First-principles data

compound	symmetry	system	theory	remark	result
hexagonal SrZr₆O₂F₂₂	No. 186	niobium atom occupying a zirconium lattice site, 6c (0.17, 0.83, 0.38)	r2SCAN with HSE06 band edges	The perfect crystal gains by a distortion that a defect or a carrier set off in another calculation, so it is probably unstable at 0 K, and these numbers are for the undistorted form	number of unpaired electrons (q = -1) 2
sinoite (Si₂ON₂)	-	silicon-on-nitrogen antisite defect	r2SCAN with HSE06 band edges	further charges may be stable	number of unpaired electrons (q = +2) 1